Calculated properties

When hexagonal Cu₅Co₃Ru₂ (No. 187) is calculated with PET-OMat-S (machine-learned potential), the elastic tensor component C44 is 62.52 GPa, the ν_VRH is 0.296, the longitudinal acoustic velocity (polycrystalline average) is 5.272 km s⁻¹, the S-wave velocity of the polycrystalline material is 2.837 km s⁻¹ and the elastic Debye temperature θ_D is 411.7 K.